{"compound": "orthorhombic RuPtO4", "space_group": "Cmmm", "system": "+2.4% equibiaxial strain in (001)", "method": "SevenNet-0 (machine-learned potential)", "softest optical mode frequency at q = 0 (negative if unstable) [1/cm]": 131.1}
{"compound": "monoclinic Li5VO5", "space_group": "C2/m", "method": "CAM-B3LYP", "softest optical mode frequency at q = 0 (negative if unstable) [1/cm]": -489.1}
{"compound": "C15 NbCr2", "space_group": "Fd-3m", "system": "+1.2% uniaxial strain along [110]", "method": "PET-OMat-S (machine-learned potential)", "softest optical mode frequency at q = 0 (negative if unstable) [1/cm]": 184.9}
{"compound": "WC-type ZrS", "method": "GFN1-xTB (tight binding)", "softest optical mode frequency at q = 0 (negative if unstable) [1/cm]": 175.4}
{"compound": "WTi5", "space_group": "R32", "method": "PBEsol", "softest optical mode frequency at q = 0 (negative if unstable) [1/cm]": 79.68}
{"compound": "rhombohedral CrZrCN", "space_group": "R3m", "method": "PET-OMat-S (machine-learned potential)", "remark": "not the ground state", "softest optical mode frequency at q = 0 (negative if unstable) [1/cm]": 150.7}
{"compound": "cubic MgY3N", "space_group": "Pm-3m", "system": "+1.5% equibiaxial strain in (001)", "method": "PET-OMAD-S (machine-learned potential)", "softest optical mode frequency at q = 0 (negative if unstable) [1/cm]": 121.5}
{"compound": "F", "space_group": "C2/m", "system": "at 1.5 GPa", "method": "PBEsol+D3(BJ)", "softest optical mode frequency at q = 0 (negative if unstable) [1/cm]": 124.4}
{"compound": "monoclinic CsSnCl2Br", "space_group": "Cm", "method": "SOGGA", "softest optical mode frequency at q = 0 (negative if unstable) [1/cm]": 36.16}
{"compound": "Ge2Sn3", "space_group": "R3m", "method": "PBEsol", "softest optical mode frequency at q = 0 (negative if unstable) [1/cm]": 28.55}
{"compound": "tetragonal Li2MgZnSb2", "space_group": "P-4m2", "method": "PET-OMat-S (machine-learned potential)", "softest optical mode frequency at q = 0 (negative if unstable) [1/cm]": 57.64}
{"compound": "rhombohedral CdZn3O4", "space_group": "R3m", "system": "-1.6% equibiaxial strain in (11-20)", "method": "PBEsol", "softest optical mode frequency at q = 0 (negative if unstable) [1/cm]": 36.52}
{"compound": "rock-salt HfN", "system": "[001]–[110] shear strain: +5.4%", "method": "PET-OMAD-S (machine-learned potential)", "softest optical mode frequency at q = 0 (negative if unstable) [1/cm]": 496.1}
{"compound": "trigonal InGa5P3As3", "space_group": "P3m1", "method": "PET-MAD-S 1.6 (machine-learned potential)", "softest optical mode frequency at q = 0 (negative if unstable) [1/cm]": 35.94, "mean κ_lat (T = 300 K) [W/(m K)]": 20.34, "300 K lattice thermal conductivity (LTC) transverse to the c axis [W/(m K)]": 23.61, "κph ∥ c at 300 K [W/(m K)]": 13.80, "isotopically pure lattice thermal conductivity κ_pure at 300 K, averaged over x, y and z [W/(m K)]": 20.77}
{"compound": "monoclinic Tl2SnMg2Te4", "space_group": "C2/m", "method": "PBEsol", "softest optical mode frequency at q = 0 (negative if unstable) [1/cm]": 28.88}
{"compound": "rhombohedral V4Mo", "space_group": "R-3m", "system": "external pressure of 12 GPa", "method": "HSE06", "remark": "doubtful: the k-mesh, or the interpolation on it, may be too coarse", "softest optical mode frequency at q = 0 (negative if unstable) [1/cm]": 212.0}
{"compound": "Ti4CuAg", "space_group": "Cmmm", "method": "EAM (force field)", "remark": "doubtful: it relaxed to a cell whose proportions differ from the given one's by over 8%", "softest optical mode frequency at q = 0 (negative if unstable) [1/cm]": 126.7}
{"compound": "HfCu3S4", "space_group": "P-43m", "method": "PBEsol", "softest optical mode frequency at q = 0 (negative if unstable) [1/cm]": 80.51, "EPC constant λ": 0.446, "mean free path le of conduction electrons at 300 K [nm]": 2.410}
{"compound": "SrPdH4", "space_group": "Immm", "method": "vdW-DF2", "softest optical mode frequency at q = 0 (negative if unstable) [1/cm]": 92.81}
{"compound": "orthorhombic SnCd2ZnO4", "space_group": "Imma", "method": "MACE-MPA-0 (machine-learned potential)", "softest optical mode frequency at q = 0 (negative if unstable) [1/cm]": -118.5}
{"compound": "CoIn2", "space_group": "P4/mmm", "method": "PBEsol", "softest optical mode frequency at q = 0 (negative if unstable) [1/cm]": 81.77}
{"compound": "3R-MoS2", "space_group": "R3m", "system": "+1.5% uniaxial strain along [11-20]", "method": "BEEF-vdW", "softest optical mode frequency at q = 0 (negative if unstable) [1/cm]": 270.9}
{"compound": "orthorhombic Hf2MoN3", "space_group": "Immm", "method": "r2SCAN", "softest optical mode frequency at q = 0 (negative if unstable) [1/cm]": -104.0}
{"compound": "tetragonal WO3", "space_group": "P-421m", "system": "+0.75% equibiaxial strain in (001)", "method": "HSE06", "softest optical mode frequency at q = 0 (negative if unstable) [1/cm]": 54.94}